Compound	Symmetry	System	Functional	Emission width at 300 K (hole capture at charge -1) [eV]
LiBaAs	P-6m2	C on As's site	r2SCAN+rVV10 with HSE06 band edges	0.32